Computed values

1. B4 zinc oxide, Fe_i center, 1 × 10^20 defects per cm^3, each with charge +3 and 5 unpaired electrons, no phonon scattering by free carriers: HSE06 (partly with r2SCAN force constants) + T-matrix and Boltzmann transport (remark: the same calculation in r2SCAN missed its lab check on dopants that give free carriers; the defect's scattering is probably a little low; leaves out scattering by the defect's spin or reorientation; the longest shear waves are probably too slow) mode-averaged phonon-defect scattering rate at 0.5 THz with only the interatomic force constants (IFCs) perturbed 0.24 ns⁻¹, mode-averaged phonon-defect scattering rate at 1 THz with only the interatomic force constants (IFCs) perturbed 3.7 ns⁻¹